Simulation summary

1. PdCo₃GeSi₃ in R3, no. 146, pressurized to 10 GPa: MS-B86bl density of states within about 0.2 eV of the Fermi level 0.416 states/eV per atom
2. Mg₃BN₃ in P4/mmm, no. 123, under biaxial strain of +2% in the (001) plane: r2SCAN onset of strong absorption (10 per μm) 3.771 eV, reflectance at 589 nm 14.32 %, refractive index at 589 nm 2.205, extinction coefficient at 589 nm 0.148, refractive index at 193 nm 2.314, extinction coefficient at 193 nm 0.859
3. Li6Ba4TaNbN8 in C2: PBEsol volume 15.0 Å³/atom
4. LaPtAlGe in Cmcm, no. 63: MACE-MPA-0 (machine-learned potential) (remark: without LO-TO splitting) highest zone-center phonon 282 cm-1